At the BEEF-vdW on rev-vdW-DF2 geometries level, an ordered monolayer of the phosphonic acid C2H7O3P (R-PO(OH)2 → RPO3H* + ½ H2, R = ethyl) on bare Cu(111) (3.64 molecules per nm², 1 per cell) (remark: not checked against measurements) shows a ΔE_rxn per molecule (vs uncoated surface + gas, negative if favourable) of -0.93 eV and a bare-surface work function Φ0 of 4.98 eV.